DFT results

B3LYP predicts that ordered Mg₀.₀₆₂₅Zn₀.₉₃₇₅BeSe₂ (I4̄) has a magnetization M of 0.00 μB per atom.
DFT-r2SCAN gives the (0001) facet of Ni₂TiSi (P6₃/mmc) (remark: on the Ti side of (0001), O next to Ti, H to Ni and Ti) a r2SCAN H₂O* dissociation barrier of 0.08 eV and a r2SCAN transition-state energy for H₂O dissociation of -0.944 eV.
DFT-r2SCAN gives the (211) surface of BaSr3Ti4O12 (I4mm) (remark: may be polar) a surface formation energy of 2.23 J m-2.
DFT-r2SCAN gives Ba₂CuScO₄ (P4/mmm) a calculated minimum vertical gap between the valence and conduction bands of 2.45 eV.